PBEsol on HSE06 geometries predicts that S on O's site in InGaZnO4 (space group P2/m) (Ga and Zn ordered in rows, charge +3, spin 1/2, on the O site with 3 In and 1 Zn at a mean 2.12 Å, about C1 symmetry, nucleus: Ga with 5 O at 1.86 to 2.15 Å, 4.13 Å from the atom with the most spin) (remark: this charge is never the stable one) has a CQ(⁶⁹Ga) of 7.94 MHz and a spin density integrated over the atom's Voronoi cell of 0.000 electrons.
DD-PBE0 on HSE06 geometries gives a nitrogen-on-gallium antisite defect (N_{Ga}) in α-GaN (charge +3, spin 1/2, about Cs symmetry, nucleus: Ga with 4 N at 1.93 to 1.95 Å, 1.95 Å from the atom with the most spin) a CQ(⁶⁹Ga) of 13.1 MHz and a spin density integrated over the atom's Voronoi cell of -0.001 electrons.
DD-PBE0 on HSE06 geometries gives an arsenic dopant on an oxygen site (As_{O}) in beta-Ga₂O₃ (space group C2/m) (charge 0, spin 1/2, on the O site with 3 Ga at a mean 1.91 Å, about Cs symmetry, nucleus: Ga with 4 O at 1.84 to 1.87 Å, 3.02 Å from the atom with the most spin, mean of 2 alike) (remark: this charge is never the stable one) a CQ(⁶⁹Ga) of 18.9 MHz and a spin density integrated over the atom's Voronoi cell of 0.014 electrons.